First-principles data

Task: estimate the HSE12 result for the (100) surface of Pd3Bi [Pmma] (21.1 Å film) (remark: doubtful: it includes the strain energy of another functional's geometry).
Answer: surface energy 0.9 J/m2

Task: estimate the PBEsol result for the SrCrMn2F8(100) surface [Cmmm, #65] (7.0 Å thick film) (remark: not the ground state).
Answer: surface energy 0.3 J/m2

Task: estimate the r2SCAN+SOC result for the Ti5Mo(001) surface [P-1, #2] (13.2 Å thick film).
Answer: surface energy 2.0 J/m2

Task: estimate the r2SCAN+D3(BJ) result for the (10-10) surface of α-UO3 [P-3m1] (19.5 Å film) (remark: doubtful: it includes the strain energy of another functional's geometry).
Answer: surface energy 0.9 J/m2